First-principles data

Task: estimate the r2SCAN result for orthorhombic Y2NiRuGa4 in Amm2.
Answer: bulk modulus B0 99 GPa

Task: estimate the r2SCAN result for tetragonal La2Ru in P4_2/mnm.
Answer: ε2^inter(0.5 eV) 31, ε2^inter(0.75 eV) 43, ε2^inter(1 eV) 35, ε2^inter(1.25 eV) 42, ε2^inter(1.5 eV) 35 and ε2^inter(2 eV) 21